First-principles data

* monoclinic In2GeSiO7 (space group #8): DFT-PBEsol lattice parameter a 6.600 Å, b lattice parameter 8.771 Å, c-axis length 4.848 Å, density 5.352 g/cm³, ⟨dNN⟩ 1.764 Å, angle β between the conventional lattice vectors a and c 102.0 degrees